gaseous LaCl3(OH2), name: aquatrichlorolanthanum
functional: PBE0-D3(BJ)//ωB97X-D3(BJ)
remark: not checked against measurements
vertical ionization energy: 10.34 eV
adiabatic ionization energy: 9.58 eV
EA (vertical): 0.70 eV
EA_adiab: 0.94 eV
vertical detachment energy of the anion: 1.44 eV

gaseous CrS, name: chromium monosulfide
functional: CCSD(T)//ωB97X-D3(BJ)
remark: not checked against measurements
vertical ionization energy: 7.62 eV
adiabatic ionization energy: 7.60 eV
EA (vertical): 1.72 eV
EA_adiab: 1.71 eV
vertical detachment energy of the anion: 1.74 eV

gaseous GeCl3(OMe), name: trichloro(methoxy)germane
functional: ωB97M-V//ωB97X-D3(BJ)
remark: not checked against measurements
vertical ionization energy: 11.13 eV
adiabatic ionization energy: 10.25 eV
EA (vertical): 0.08 eV
EA_adiab: 1.63 eV
vertical detachment energy of the anion: 3.35 eV

gaseous SiMe3I, name: iodotrimethylsilane
functional: ωB97M-V//ωB97X-D3(BJ)
remark: not checked against measurements
vertical ionization energy: 9.11 eV
adiabatic ionization energy: 8.76 eV

gaseous AsCl2(NEt2), name: dichloro(diethylamino)arsine
functional: ωB97M-V//ωB97X-D3(BJ)
remark: not checked against measurements
vertical ionization energy: 8.87 eV
EA_adiab: 1.35 eV
vertical detachment energy of the anion: 3.15 eV

gaseous GaF3(NHMe2), name: (dimethylamine)trifluorogallium
functional: PBE0-D3(BJ)//ωB97X-D3(BJ)
remark: not checked against measurements
vertical ionization energy: 11.64 eV
ionization energy (adiabatic, cation in loosely held pieces): 9.38 eV
adiabatic electron affinity (anion is a weakly bound complex of fragments): 0.43 eV
vertical detachment energy of the anion (weakly bound fragments): 3.58 eV

gaseous MoF2Cl, name: chlorodifluoromolybdenum
functional: ωB97M-V//ωB97X-D3(BJ)
remark: not checked against measurements
vertical ionization energy: 9.68 eV
adiabatic ionization energy: 9.28 eV
EA (vertical): 1.24 eV
EA_adiab: 1.69 eV
vertical detachment energy of the anion: 2.62 eV

gaseous TeCl(OEt), name: chloro(ethoxo)tellurium
functional: B2GP-PLYP-D3(BJ)//ωB97X-D3(BJ)
remark: not checked against measurements
vertical ionization energy: 8.37 eV
adiabatic ionization energy: 8.16 eV
EA (vertical): 0.38 eV
EA_adiab: 1.94 eV
vertical detachment energy of the anion: 3.20 eV

gaseous GaMe2(GeH3), name: (germyl)dimethylgallium
functional: B2GP-PLYP-D3(BJ)//ωB97X-D3(BJ)
remark: not checked against measurements
vertical ionization energy: 9.01 eV
adiabatic ionization energy: 8.09 eV
EA_adiab: 0.40 eV
vertical detachment energy of the anion: 1.19 eV

gaseous ClF3, name: chlorine trifluoride
functional: B2GP-PLYP-D3(BJ)//ωB97X-D3(BJ)
remark: not checked against measurements
vertical ionization energy: 13.21 eV
adiabatic ionization energy: 12.51 eV
EA (vertical): 1.17 eV
EA_adiab: 3.50 eV
vertical detachment energy of the anion: 5.45 eV

gaseous FeF(CO)3, name: tricarbonylfluoroiron
functional: PBE0-D3(BJ)//ωB97X-D3(BJ)
remark: not checked against measurements; a ground state's spin is unsure
vertical ionization energy: 8.22 eV
adiabatic ionization energy: 7.68 eV
EA (vertical): 1.80 eV
EA_adiab: 2.42 eV

gaseous TaCl5(SMe2), name: pentachloro(dimethyl sulfide)tantalum
functional: ωB97M-V//ωB97X-D3(BJ)
remark: not checked against measurements
vertical ionization energy: 10.06 eV
EA (vertical): 2.17 eV
EA_adiab: 2.51 eV
vertical detachment energy of the anion: 2.81 eV